Computed values

[HISS] Sn2Zn2PAs3 in C2, #5: theoretical largest Eg near the Fermi energy = 1.366 eV, theoretical HOMO-LUMO gap = 1.366 eV